Computed values

Task: estimate the ωB97M-V//ωB97X-D3(BJ) result for the gas-phase dissociative electron attachment e⁻ + AuCl(PMe3) → Au(PMe3)⁻ (as loosely held pieces) + Cl (remark: not checked against measurements).
Answer: thermochemical threshold energy at 0 K 3.65 eV

Task: estimate the HSE06 on r²SCAN geometries result for F on O's site at the inversion domain boundary of the type IDB* on (10-10) in ZnO [P63mc] (charge +1) (remark: not checked against measurements).
Answer: segregation energy (on the site nearest the fault plane, negative if bound) -0.151 eV

Task: estimate the DFT-HSE06 result for antiperovskite La3InN [Pm-3m] (r2SCAN structure) (remark: without dispersion, so weakly bound layers or chains may lie too far apart).
Answer: mean Fermi velocity 5.67 ×10⁵ m/s

Task: estimate the r²SCAN+rVV10 result for perovskite-phase LaAlO₃ (R-3c film in (111) orientation, strained +2% along both in-plane directions) (remark: not checked against measurements).
Answer: share of O in the valence band edge 0.95, share of La in the conduction band edge 0.87 and share of O in the conduction band edge 0.13

Q: What does r²SCAN ΔSCF on r²SCAN+rVV10 geometries give for an S atom (in OS; bonded to O, and to Si of the surface) of reacted SOCl2 (split into OS (on Si) and 2 × Cl (on Si)) on bare Si(100), with buckled dimers (p(2×2)) (coverage 0.85 per nm²) (remark: not checked against measurements; other products may be lower; less sure, as electrons probably drifted into a level that the hole pulls down)?
A: The core-level S 2p3/2 binding-energy shift (relative to S bonded to O and 2 Cl in gaseous SOCl2) is -6.66 eV and the final-state (screening) part of the S 2p3/2 shift (relative to S bonded to O and 2 Cl in gaseous SOCl2) is -2.92 eV.

Q: What does DFT-r2SCAN give for ZnO (wurtzite), Ga content 8.33% of cation sites, compensating cation vacancies 4.17% of cation sites (stress-free, Zn₄₂Ga₄O₄₈ SQS supercell, one configuration) (remark: not checked against measurements)?
A: The static permittivity perpendicular to c (at fixed strain) is 8.76 and the static permittivity along c (at fixed strain) is 10.05.

Task: estimate the rev-vdW-DF2 result for the reaction NH* → H* + N* on Mo/Si-terminated tetragonal MoSi2(110).
Answer: N-H distance in the transition state (breaking bond) 1.44 Å, magnitude of the transition state's imaginary frequency (rigid slab) 1286 cm-1, net Bader charge on the adsorbate in the transition state -1.78 e and zero-point correction to the forward barrier -0.17 eV

Task: estimate the r²SCAN+rVV10 result for one Pd atom on free-standing monolayer h-BN with a six-atom hole (one ring) whose 6 rim atoms each carry one H (as adsorbed).
Answer: Bader charge of Pd -0.01 e, Hirshfeld moment of Pd 0.00 μB, net spin moment 0 μB and shortest Pd-H distance 1.83 Å

Q: What does DFT-r2SCAN give for Sb_Si in hafnon (HfSiO₄)?
A: The distance from the Sb atom to its nearest neighbour, O (charge +1) is 1.83 Å, the displacement of the Sb atom from the lattice site (charge +1) is 0.01 Å, the distance from the Sb atom to its nearest neighbour, O (charge 0) is 1.91 Å, the displacement of the Sb atom from the lattice site (charge 0) is 0.37 Å, the distance from the Sb atom to its nearest neighbour, O (charge -1) is 1.98 Å and the displacement of the Sb atom from the lattice site (charge -1) is 0.53 Å.

Q: What does HSE06-D3(BJ)//r²SCAN+rVV10 give for the reaction SiH3Cl(g) → SiH2Cl* + H* (dissociative adsorption) at neighbouring atoms of two dimers in one row (bare Ge and bare Ge) on clean Ge(001)-(2×1) surface (cell cross-section 2.56 nm² parallel to the surface) (remark: r2SCAN+rVV10 missed its lab check on barriers)?
A: The activation barrier (from the adsorbed state) is 0.61 eV, the transition-state energy (relative to the separated reactants) is 0.07 eV, the reverse barrier is 1.51 eV and the overall barrier (largest rise from any state to a later one) is 0.61 eV.

Task: estimate the PBEsol (partly with r²SCAN force constants) + T-matrix and Boltzmann transport result for Gd_C in 3C-SiC (+3 charge state, Gd displaced from the lattice site on relaxation, without phonon–carrier scattering) (remark: the same calculation in r2SCAN missed its lab check on dopants that give free carriers; the defect's scattering is probably a little low; may not be converged in the phonon mesh; rough, as it's largely extrapolated to long waves; from a small supercell, whose images affect the defect strongly).
Answer: lattice thermal conductivity at 300 K (1e21 defects/cm³) 31.1 W/(m K)

Task: estimate the r²SCAN+rVV10 result for the reaction Si-N + HBr → Si-Br + H-N of one molecule with one Si-N bond in Si₂N₂O glass (at one 1.87 Å bond picked for a low product, with the attacked Si bonded to 1 O and 3 N, and the leaving N to 3 Si at angles of 89° and 153° to the bond, with the molecule beside it, before it reacts) (remark: a learned potential made the glass).
Answer: Bader charge of the attacked Si 3.10 e, Bader charge of the leaving N -2.27 e, Bader charge of the molecule's Br -0.15 e and Bader charge of the transferred H 0.13 e